Simulation summary

HfO2 (Pca21), Al on Hf's site next to interstitial H, charge -1, spin 1/2, about C1 symmetry, nucleus: Hf with 7 O at 2.04 to 2.26 Å, 3.22 Å from the atom with the most spin by HSE (remark: hardly checked against measurements for such a metal; this charge is never the stable one; the electron may be partly the host's own; the orbital term is left out, and may be large; the isotropic part lacks core polarization) → isotropic ¹⁷⁷Hf hyperfine coupling a 0.47 MHz, axial ¹⁷⁷Hf hyperfine coupling b (A∥ = a + 2b) 8.07 MHz